optB88-vdW run on S₃SeSnTi (space group P3m1), Sb_S (site 1 of 3), biaxial ε_∥ = +1.6% on (0001), doping level 1/12 (remark: doubtful: it includes the strain energy of another functional's geometry) finished: substitutional energy = 2.19 eV
EAM (force field) run on theta-Al₂Cu(101) surface (space group I4/mcm), 9.4 Å slab finished: E_surf = 1.19 J/m²
HSE06@PBE run on Mo2Te3S (space group Cm), sheet, 1 layer finished: computed lowest direct band-gap energy E_dir = 1.581 eV
PBE run on LiNO₂(100) surface (space group Imm2), 9.9 Å slab finished: ionization energy = 6.37 eV